{"formula": "Hf(NH2)F4(ad) → Hf(HF)(NH)F3(ad) on HfN(100) (Hf/N-terminated)", "xc": "harmonic transition-state theory on RPBE//rev-vdW-DF2", "lg(k_fwd/s⁻¹) at 200 °C": -12.5, "lg(k_fwd/s⁻¹) at 300 °C": -7.9, "lg(k_fwd/s⁻¹) at 400 °C": -4.7, "decadic logarithm of the backward rate coefficient in s⁻¹ at 300 °C": 11.7}
{"formula": "initially clean Al(111) with 3.6 Cl atoms added per nm²", "case": "recoil ejection of AlCl from the surface, kick along the outward normal to the group fragment of 1 Al and 1 Cl as a whole, which has 2 Al-Al and 2 Al-Cl bonds to the surface and whose Al lies 1.65 Å below the highest atom, 0.83 nm² cell at 0 K, one trajectory after a recoil of 2.249 eV, the departing fragment being the kicked atoms with any ligands that hung on them, less any that have broken away", "xc": "r2SCAN molecular dynamics", "upward displacement of the departing fragment at t = 21.87 fs [angstrom]": 0.55, "upward displacement of the departing fragment at t = 44.15 fs [angstrom]": 1.00, "upward displacement of the departing fragment at t = 102.58 fs [angstrom]": 1.50, "upward displacement of the departing fragment at t = 231.14 fs [angstrom]": 2.01}
{"formula": "wurtzite ZnO", "sg": "P6_3mc", "case": "pair made of silver replacing zinc and nitrogen replacing oxygen (AgZn–NO), charge state -1, total spin 1/2, approximate point group C3v", "xc": "DD-PBE0 on HSE06 geometries", "sum of Ag atomic spin populations [electrons]": 0.24, "sum of N atomic spin populations [electrons]": 0.57, "sum of O atomic spin populations [electrons]": 0.14, "sum of Zn atomic spin populations [electrons]": 0.04}
{"formula": "amorphous In-Ga-Zn oxide (In:Ga:Zn = 5:1:3)", "case": "O atom (bonded to 1 In and 3 Zn; 3.36 Å from the defect) at an O vacancy (charge 0; the missing O was bonded to 2 In, 1 Ga and 1 Zn; nearest metals In at 1.7 Å, In at 1.9 Å, Zn at 2.6 Å, Ga at 3.2 Å and Ga at 3.3 Å)", "xc": "HSE06 on r2SCAN geometries", "remark": "such values missed their lab check; a learned potential made the glass", "C_Q(¹⁷O) [MHz]": 2.82}
{"formula": "α-quartz SiO2", "sg": "P3_221", "case": "pair made of nitrogen replacing oxygen and sodium at an interstitial site (N_{O}–Na_{i}), charge -1, spin 1/2, about C1 symmetry, nucleus: O with 2 Si at 1.59 to 1.76 Å and 1 Na at 2.27 Å, 1.76 Å from the atom with the most spin", "xc": "r2SCAN on HSE06 geometries", "remark": "this charge is never the stable one", "¹⁷O quadrupole coupling constant [MHz]": -4.60, "Voronoi spin population of the atom [electrons]": 0.118}
{"formula": "vacant N site near the boundary between HfO2 and GaN(0001)", "case": "3.5 Å into GaN from interface 2, N-face GaN (000-1) / HfO2, 4-fold Ga coordination", "xc": "DFT-HSE06", "remark": "one site in one model", "net spin moment of the cell at charge +1 [μB]": 0.00, "minimum gallium–gallium separation across the vacancy in the +1 charge state [angstrom]": 2.98}
{"formula": "MgAl2O4 spinel", "sg": "Fd-3m", "case": "rhodium replacing aluminum (RhAl)", "xc": "DFT-HSE06", "remark": "this charge state isn't settled", "shortest Rh–O bond length, q = -1 [angstrom]": 2.07, "off-centre displacement of the Rh atom at charge -1 [angstrom]": 0.00, "shortest Rh–O bond length, q = -2 [angstrom]": 2.09, "off-centre displacement of the Rh atom at charge -2 [angstrom]": 0.01}
{"formula": "HfSiO4", "sg": "I41/amd", "case": "P on Si's site next to Ti on Hf's site, charge -3, C1 symmetry", "xc": "HSE06 at r2SCAN's lattice", "mean P–O distance (defect P to 3 O neighbours) [angstrom]": 1.575}
{"formula": "amorphous In-Ga oxide (In:Ga = 1:2)", "case": "In atom (bonded to 5 O at 2.06 to 2.22 Å), defect-free, quenched sample 5", "xc": "DFT-r2SCAN", "remark": "such values missed their lab check, which had only other elements; a learned potential made the glass; the sign means little, as η is near 1", "quadrupole coupling constant C_Q of ¹¹⁵In [MHz]": -134, "electric-field-gradient (EFG) asymmetry η": 0.94}
{"formula": "cleavage of CH2C(CH)N* into CH2CCH* and N* on the Al/Cu-terminated (101) surface of θ-phase CuAl2", "xc": "harmonic transition-state theory on RPBE//rev-vdW-DF2", "remark": "the surface itself rearranges", "lg(k_fwd/s⁻¹) at 200 °C": 4.9, "lg(k_fwd/s⁻¹) at 300 °C": 6.5, "lg(k_fwd/s⁻¹) at 400 °C": 7.7, "lg(k_rev/s⁻¹) at 300 °C, site-normalised, unit coverages": 4.9}
{"formula": "C2H5 adsorbed on Mo(110) precovered with 1.7 C6H6 per nm²", "case": "1.75 nm² cell", "xc": "rev-vdW-DF2", "remark": "this method missed its lab check on clean surfaces", "formation energy relative to CH4(g) and H2(g) [eV]": 0.57}
{"formula": "C54-TiSi2(111) surface step Si3H8(a) → SiH3SiH2SiH2(a) + H(a) (Si-terminated, 1.7 C6H6/nm² preadsorbed)", "case": "periodic surface cell of 1.82 square nanometres", "xc": "rev-vdW-DF2", "remark": "this method missed its lab check on clean surfaces' barriers; an adsorbed state may be short-lived; the saddle is mainly another motion than the bond's breaking", "reverse barrier referenced to the products adsorbed separately [eV]": 0.43}